Simulation summary

[LAK on r²SCAN geometries] amorphous gallium-zinc oxide (5:1 Ga:Zn), Ga atom (neighbours O at 1.86, 1.92, 1.92 and 1.94 Å; nearest metal Ga at 2.83 Å; 2.12 Å from the defect) at an O vacancy (charge +1; the missing O was bonded to 3 Ga and 1 Zn; nearest metals Ga at 1.7 Å, Ga at 2.1 Å, Ga at 2.1 Å, Zn at 2.7 Å and Ga at 3.5 Å) (remark: not checked against measurements; a learned potential made the glass; the isotropic part lacks core polarization; this form is never the stable one in HSE06): isotropic ⁶⁹Ga hyperfine coupling = 176 MHz, principal ⁶⁹Ga hyperfine value (smallest in size) = 144 MHz, principal ⁶⁹Ga hyperfine value (middle in size) = 147 MHz, principal ⁶⁹Ga hyperfine value (largest in size) = 236 MHz
[ωB97M-V//ωB97X-D3(BJ)] the gas-phase dissociative electron attachment e⁻ + WO2(NH2) → WO2 + NH2⁻ (remark: not checked against measurements; spin-contaminated): thermochemical threshold energy at 0 K = 4.00 eV
[RPBE//rev-vdW-DF2] the reaction ScCp2Cl* + Al(CH3)3* → ScCp2* + Al(CH3)3Cl* on Al/Sc-terminated Al3Sc(111) (remark: this method puts whole depositions too far uphill; an adsorbate has partly split): reaction energy (each species adsorbed separately) = 0.72 eV
[r²SCAN-D4/SMD//B3LYP-D4] HBr attack on a GaCl2(H2O)-AsH2 cluster representing GaAs with Ga–As bond rupture in aqueous medium, explicit solvation by 3 extra waters, 1 molar etchant in preassociated form, bond from metal to entering group formed first (remark: this method missed its lab check; includes the metal's uptake of water; the metal may hold too few waters): Gibbs energy of the reactant complex relative to the separated reactants (25 °C) = 7.8 kJ/mol, Gibbs energy of the first transition state relative to the separated reactants (H transfer, 25 °C) = 33.6 kJ/mol, Gibbs energy of the first intermediate relative to the separated reactants (with the bond whole and no new group other than water on the metal, 25 °C) = 15.4 kJ/mol, Gibbs energy of the second transition state relative to the separated reactants (Ga-Br forms, 25 °C) = 35.0 kJ/mol, Gibbs energy of the second intermediate relative to the separated reactants (with the bond whole and a new group other than water on the metal, 25 °C) = 13.8 kJ/mol, Gibbs energy of the product complex relative to the separated reactants (25 °C) = -16.5 kJ/mol
[ωB97M-V//ωB97X-D3(BJ)] gas-phase dissociative ionization e⁻ + GeMe(CF3) → Ge(CF3) + CH3⁺ + 2 e⁻ (remark: not checked against measurements): thermochemical threshold energy at 0 K = 12.57 eV
[LC-ωPBE-D3(BJ)/SMD//B3LYP-D4] aqueous cleavage of the Si-C bond of Si(OH)3-C≡CH (a cluster model of a low-k film, as made or after a plasma) by OH⁻, 3 additional explicit water molecules, 1 M etchant, associative mechanism (remark: this method missed its lab check): Gibbs energy of the reactant complex relative to the separated reactants (25 °C) = -16.0 kJ/mol, Gibbs energy of the first transition state relative to the separated reactants (Si-O forms and H transfer, 25 °C) = 41.9 kJ/mol, Gibbs energy of the intermediate relative to the separated reactants (adduct, 25 °C) = 3.1 kJ/mol, Gibbs energy of the second transition state relative to the separated reactants (Si-C breaks and H transfer, 25 °C) = 30.9 kJ/mol, Gibbs energy of the product complex relative to the separated reactants (25 °C) = -63.3 kJ/mol
[a mean-field microkinetic model on RPBE//rev-vdW-DF2 (worse than guessing on published processes)] Ru grown on Ru(10-15) by thermal ALD from alternating Ru(C6H6)(chd) and O2 pulses, doses: 10 Pa for 2 s then 100 Pa for 10 s, with 5 s purges, chd: 1,3-cyclohexadiene (remark: this model missed its lab check; every site acts as a step edge in the model; the precursor already loosens a ligand as it lands; the model has no sink for the precursor's carbon, so any that stays limits growth; no sign that the precursor is stable; saturation is unsure, as dense layers rebuild the surface): highest temperature of the ALD window (scanned from 50 to 400 °C) = 200 °C
[LAK on r²SCAN geometries] amorphous indium gallium zinc oxide with an atomic ratio of In:Ga:Zn = 1:3:2, O atom (bonded to 2 Ga and 2 Zn; 3.46 Å from the defect) at an O vacancy holding two H (charge +2; as one H on metal and a hydroxyl; the missing O was bonded to 2 In and 1 Ga; nearest metals Ga at 1.9 Å, In at 2.1 Å, In at 2.2 Å, Ga at 3.2 Å and Ga at 3.2 Å) (remark: such values missed their lab check; a learned potential made the glass): quadrupole coupling C_Q of ¹⁷O = -1.82 MHz
[rev-vdW-DF2] tailed-C7 adsorbed on Mo(321), tailed-C7: a ring of six bare carbon atoms with a seventh on it: net Bader charge on the adsorbate = -3.44 e, work function change on adsorption (one adsorbate per 1.11 nm²) = 0.16 eV, highest harmonic wavenumber of the adsorbate = 1102 cm-1
[ωB97M-V//r²SCAN+rVV10] α-cristobalite SiO2(101) with 4.9 single silanols per nm², reaction O-SiCl3* + NH3 → O-SiCl2(NH2)* + HCl (co-reactant's ligand exchange; following O-H* + SiCl4 → O-SiCl3* + HCl; the grafted Si is bonded to one O of the surface), 1.63 nm² cell (remark: r2SCAN+rVV10 missed its lab check on barriers): activation barrier (from the adsorbed state) = 0.52 eV, transition-state energy (relative to the separated reactants) = -0.15 eV, reverse barrier (from the adsorbed state) = 0.52 eV, overall barrier (largest rise from any state to a later one, desorption included) = 0.72 eV
[r²SCAN+rVV10] SiHMe3 adsorbed on bare bixbyite In2O3(111), molecularly adsorbed at 0.56 per nm² (remark: at best metastable, as a reacted form is lower in r2SCAN+rVV10): deformation energy of the surface = 0.04 eV, deformation energy of the adsorbate = 0.05 eV, interaction energy of the deformed adsorbate and surface = -0.92 eV, nonlocal dispersion term of the adsorption energy = -0.36 eV
[HSE06 on r²SCAN geometries] amorphous InGaZnO4 (a-InGaZnO4), Zn atom (bonded to 4 O; 2.70 Å from the defect) at interstitial H (charge -1; as H on metal; nearest metals Zn at 1.7 Å, In at 1.9 Å, Zn at 2.7 Å, In at 2.9 Å and Ga at 3.3 Å) (remark: such values missed their lab check; a learned potential made the glass; usually not the lowest form at this charge; includes a lasting rearrangement of the glass): quadrupole coupling C_Q of ⁶⁷Zn = -16.1 MHz
[hybrid DFT (HSE06)] α-Al2O3 (#167), silicon incorporated on the aluminum sublattice, charge 0, spin 1/2, about C3 symmetry, nucleus: O with 3 Al at 1.80 to 1.92 Å, 2.32 Å from the atom with the most spin, mean of 3 alike (remark: this charge is never the stable one): principal ¹⁷O hyperfine value (smallest in size) = -88.9 MHz, principal ¹⁷O hyperfine value (middle in size) = -89.0 MHz, principal ¹⁷O hyperfine value (largest in size) = -126 MHz, core-polarization part of the isotropic ¹⁷O hyperfine coupling = 8.42 MHz
[ωB97M-V//ωB97X-D3(BJ)] gas-phase reaction e + CO → C⁺ + O + 2e (remark: not checked against measurements): thermochemical threshold energy at 0 K = 22.43 eV
[transition-state theory with Eckart tunneling on PBE0-D3(BJ)//ωB97X-D3(BJ)] the gas-phase reaction Si(CH3)3(N(CH3)2) + Si(NH2)(OSiH3)3 → Si(CH3)3(NH2) + Si(OSiH3)3(N(CH3)2), second reactant: a molecular model of an amino group on oxide; surface modeled: silicon oxynitride (remark: not checked against measurements; part of the path wasn't followed, so the barrier may be higher): log10 of the rate constant in cm³ molecule⁻¹ s⁻¹ (100 °C, high-pressure limit) = -31.3, log10 of the rate constant in cm³ molecule⁻¹ s⁻¹ (200 °C, high-pressure limit) = -28.8, log10 of the rate constant in cm³ molecule⁻¹ s⁻¹ (300 °C, high-pressure limit) = -27.1, log10 of the rate constant in cm³ molecule⁻¹ s⁻¹ (400 °C, high-pressure limit) = -25.9
[r²SCAN-D4//ωB97X-D3(BJ)] gas-phase dissociative ionization e⁻ + Sn(tBu)(NMe2)3 → Sn(NMe2)3 + tBu⁺ + 2 e⁻ (remark: not checked against measurements): thermochemical threshold energy at 0 K = 8.45 eV